Computed values

Calculations on the solution-phase reaction HOCl + GeH(SiH3)3 → HCl + Ge(OH)(SiH3)3 (solvent: water) (undissociated molecules at 1 mol/L in pure water, no explicit solvent) with DLPNO-CCSD(T)/CBS//B3LYP-D4 plus ωB97M-V/SMD solvation (remark: checked against only a few measurements) yield a change in Gibbs energy on reaction at 25 °C of -258.2 kJ/mol.

With HISS, we obtain for a missing In atom near the interface of Al2O3 on In0.5Ga0.5As(001) terminated by cations (0.3 Å into the In0.5Ga0.5As from interface 2, the lower cation-terminated (001) face of In0.5Ga0.5As against Al2O3, at a site bonded to 2 As + 3 O) (remark: one site in one model; one charge is only metastable; includes a wider rearrangement of the stack; the same calculation in HSE06 missed its lab check) a (-2/-3) charge transition level above the VBM of In0.5Ga0.5As of 1.00 eV.

Calculations on P trapped at a vacancy of Co in CoAl in Pm-3m with r²SCAN+rVV10 on rescaled r²SCAN geometries (remark: not checked against measurements; run without spin, though r2SCAN would give the crystal moments; the small cell strains the interstitial, raising its energy) yield a common logarithm of the vacancy content per matrix atom that puts half of the P in P–vacancy complexes at 100 °C of -64.5, a common logarithm of the vacancy content per matrix atom that puts half of the P in P–vacancy complexes at 400 °C of -35.6 and a common logarithm of the vacancy content per matrix atom that puts half of the P in P–vacancy complexes at 800 °C of -22.2.

Calculations on the Mo_Zr defect in PbZrO3 in Pbam, #55 with r²SCAN with HSE06 band edges (remark: a further charge may be stable) yield a maximum stable charge state, q_max of 2 e.